Simulation summary

Within DFT (LDA), halite-structured Al$_{0.75}$Sc$_{0.25}$N with a cation-site Zn occupancy of 8.33% and an anion-site O occupancy of 8.33% (no applied stress, one SQS realization with cell contents Al$_{32}$Sc$_{12}$Zn$_{4}$N$_{44}$O$_{4}$) (remark: the same calculation in HSE06 missed its lab check) is found to have a computed band gap (counting any defect levels) of 1.75 eV. the Co-rich antiphase boundary on (1 1 1) with displacement vector 1/2[1 0 0] in fluorite CoSi2 was studied in DFT-r2SCAN, where its radius of the largest empty sphere, measured to the nearest nucleus equals 2.30 Å. a 6-atom Bi cluster on bare α-Al2O3(0001) (unreacted with the surface) was studied in r2SCAN+rVV10 (remark: this method missed its lab check; the flat form isn't level), where its energy of the heaped or upright form less the flat-lying form equals -0.58 eV. Within PBEsol ΔSCF on r2SCAN+rVV10 geometries, a C atom (in C6H5CoO; bonded to H, 2 C and Co; one of 5 alike) of the adsorbed product of the step CoCp(CO)2 → Co(C5H5)(CO)* + CO* on bare Ir(111) surface (surface coverage 0.98 nm⁻²) (remark: its lab check passed, but had no case like this; the product may have lower forms) is found to have a C 1s binding energy (referenced to the Fermi level, calibrated to one measured line) of 284.13 eV. monoclinic (P21/c) ZrO2 with Sr on 3.12% of the cation sites and compensating vacancies on 1.56% of the O sites (clamped to the polar phase's (001) plane at +1% biaxial strain, in its own lowest orientation, one quasi-random Zr31SrO63 cell) was studied in r2SCAN+rVV10, where its unit-cell angle β equals 98.8 deg, its volume per cation site equals 35.42 Å³ and its mean in-plane stress (tensile positive) equals 3.0 GPa. Within DFT-r2SCAN, an O vacancy holding one H (charge 0; with one electron trapped on metals) in amorphous 1:1:4 indium-gallium-zinc oxide (remark: not checked against measurements; a learned potential made the glass; such forms are almost never the stable ones; some sites may ionize in a larger cell) is found to have a σ of the entire EPR pattern (In, Ga and H hfs), avg. of 4 sites of 98.8 mT, a SD of the complete ESR hyperfine pattern from In, Ga and H (minimum of 4 sites) of 8.3 mT, a σ of the entire EPR pattern (In, Ga and H hfs), max of 4 sites of 261.9 mT and a standard deviation (1σ) across 4 sites of the overall rms ESR linewidth from In, Ga and H hyperfine coupling of 112.3 mT. Within DFT-r2SCAN, an O atom (neighbours In at 2.08 Å (which has 3 O), In at 2.16 Å (5 O), In at 2.18 Å (5 O), In at 2.60 Å (6 O); 2.26 Å from the defect) at an O vacancy (charge +1; the missing O was bonded to 3 In; nearest metals In at 1.7 Å, In at 2.1 Å, In at 2.7 Å, In at 3.0 Å and In at 3.5 Å) in amorphous 10:1:1 indium-gallium-zinc oxide (remark: a learned potential made the glass; the structure isn't a minimum in HSE06; this form is never the stable one in HSE06) is found to have a s-orbital spin population in the atom's PAW sphere of 0.004 electrons and a p contribution to the atom's net spin in its projector augmented-wave (PAW) sphere of 0.080 electrons. F_i in a-In-Ga-Zn-O (In:Ga:Zn = 2:1:3) (at a site where it rests at charge -1 as a fluoride ion, with F bonded to Ga at 2.00 Å, Zn at 2.05 Å, In at 2.37 Å, Fermi level at the conduction band minimum, against ½F2) was studied in DFT-r2SCAN (remark: a learned potential made the glass; not checked against measurements; one site in one model), where its energy of formation for charge state -1 equals -2.88 eV. polar orthorhombic ZrO$_{2}$ (space group 29) with cation-site Mg at 3.12% and compensating O vacancies on 1.56% of the O sublattice (polar-phase (001) in-plane lattice, ε$_{∥}$ = +3%, this phase in its lowest-energy epitaxial orientation, single quasirandom Zr$_{31}$MgO$_{63}$ supercell) was studied in DFT (LDA) (remark: not checked against measurements), where its computed band gap (counting any defect levels) equals 3.59 eV. Within r2SCAN ΔSCF on HSE06 geometries, a Si atom (bonded to 3 C at 2.00 to 2.02 Å; 0.0 Å from the defect's centre; 0.5 Å into the 4H-SiC from the interface at the Si face (0001) of 4H-SiC) at a Si dangling bond (backed by three C) (charge -1; 0.5 Å into the 4H-SiC from the interface at the Si face (0001) of 4H-SiC) in a stack of 4H-SiC with a nitrided SiO$_{2}$ dielectric on its polar faces (remark: atoms' shifts narrowly missed their lab check; one small model of the interface; the frozen core made Si's shifts 12% too large in test molecules) is found to have a Si 2p core-level shift relative to the mean binding energy inside defect-free 4H-SiC of -2.12 eV. gaseous S2Cl2 (name: disulfur dichloride) was studied in ωB97M-V without VV10//ωB97X-D3(BJ), where its μ$_{tot}$ equals 0.85 D. Within HISS + transition-state theory with r2SCAN prefactors, oxygen vacancy in amorphous indium–gallium–zinc oxide (In:Ga:Zn atomic ratio 2:3:1) (174-atom model no. 1) (remark: a learned potential made the glass; not checked against measurements) is found to have a log₁₀(D / cm² s⁻¹) at 100 °C for E$_{F}$ = E$_{CBM}$, including trapping at q = 0 of -27.7, a log₁₀(D / cm² s⁻¹) at 200 °C for E$_{F}$ = E$_{CBM}$, including trapping at q = 0 of -22.0, a log₁₀(D / cm² s⁻¹) at 300 °C for E$_{F}$ = E$_{CBM}$, including trapping at q = 0 of -18.2 and a log₁₀(D / cm² s⁻¹) at 400 °C for E$_{F}$ = E$_{CBM}$, including trapping at q = 0 of -15.6.